{"compound": "Au6CuAl2", "space_group": "Fmmm", "system": "(001) surface, 12.4 Å film", "method": "r2SCAN+SOC", "work function Φ [eV]": 4.85}
{"compound": "SrNi2Ge", "space_group": "R-3m", "system": "(11-20) surface, 4.1 Å film", "method": "PBEsol", "work function Φ [eV]": 3.53}
{"compound": "V3Ru5", "space_group": "Pbam", "system": "(100) surface, 13.0 Å film", "method": "vdW-DF-C09", "work function Φ [eV]": 3.99}
{"compound": "AlFeMnMo(110)", "space_group": "F-43m, #216", "system": "8.2 Å film", "method": "PBEsol", "work function Φ [eV]": 4.85}
{"compound": "AlV3(010)", "space_group": "Cmmm, #65", "system": "8.5 Å film", "method": "r²SCAN", "work function Φ [eV]": 4.63}
{"compound": "CaRhSi(100)", "space_group": "P4/nmm, #129", "system": "10.2 Å film", "method": "HISS", "work function Φ [eV]": 3.47}
{"compound": "ordered Mg0.8Zn0.2Cu(110)", "space_group": "P4/mmm, #123", "system": "8.7 Å film", "method": "HSEsol", "work function Φ [eV]": 3.92}
{"compound": "B2CNi2Y(100)", "space_group": "I4/mmm, #139", "system": "3.5 Å film", "method": "LDA", "work function Φ [eV]": 4.49}
{"compound": "In5Ir2(001)", "space_group": "C2/c, #15", "system": "11.4 Å film", "method": "BEEF-vdW", "work function Φ [eV]": 4.25}
{"compound": "Al6MnSi2(10-10)", "space_group": "P-62m, #189", "system": "5.9 Å film", "method": "HSE12s", "remark": "doubtful", "work function Φ [eV]": 4.20}
{"compound": "AlCo3Si5(110)", "space_group": "C2/c, #15", "system": "9.7 Å film", "method": "LDA", "work function Φ [eV]": 4.80}
{"compound": "Al3Zn4(0001)", "space_group": "P6_3/m, #176", "system": "4.6 Å film", "method": "HSE06", "work function Φ [eV]": 4.18}